## CsCl-type MgRh (Pm-3m)
linear response in PBEsol results
total EPC strength: 0.18

## Ga1 Ge1 Sn8 (I-4)
r²SCAN results
ρ: 5.56 g cm⁻³
ΔE vs. competing phases: 31 meV atom⁻¹
cohesive energy: 3.25 eV/atom
total density of states (TDOS) at E<sub>F</sub>: 0.26 per eV per atom

## F7 K3 Zn2 (I4/mmm)
r²SCAN results
magnetic moment per atom: 0.00 Bohr magnetons per atom

## RbTlI4 (I4mm)
r²SCAN results
volume: 48.0 Å³ per atom